At the HSE06 level, a (1 0 0)-oriented ordered In$_{0.5}$Al$_{0.5}$S surface (C2) (thickness t = 5.0 Å) shows a conduction band minimum below the vacuum level of 2.6 eV.
According to PBEsol, the (11-20) surface of BeCd2ZnS4 (R3m) (5.8 Å film) has a conduction band minimum below the vacuum level of 3.9 eV.
At the SG4 level, a (1 0 0)-oriented Cd$_{2}$Hg$_{2}$ZnSe$_{5}$ surface (I$\bar{4}$m2) (thickness t = 8.5 Å) shows a conduction band minimum below the vacuum level of 4.4 eV.
According to optPBE-vdW, a (1 0 0)-oriented trirutile LiNbWO$_{6}$ surface (thickness t = 9.4 Å) has a conduction band minimum below the vacuum level of 4.9 eV.
At the PBEsol level, the (100) surface of Pb5Se4Te (I4/mmm) (8.7 Å film) shows a conduction band minimum below the vacuum level of 3.9 eV.
At the TPSS level, a (1 0 0)-oriented B$_{2}$NP surface (P$\bar{4}$m2) (thickness t = 7.2 Å) shows a conduction band minimum below the vacuum level of 4.7 eV.
At the r2SCAN+rVV10 level, the (110) surface of Co2V2O7 (C2/m) (9.8 Å film) shows a conduction band minimum below the vacuum level of 5.2 eV.
According to HSE06, a (10-10) slab of CoAlF₆ (cobalt aluminum fluoride) (R-3, no. 148) (4.3 Å film) (remark: doubtful: the cells may differ in a second way, such as a distortion that only some of them made, so their differences needn't come from the stated change) has a conduction band minimum below the vacuum level of 7.7 eV.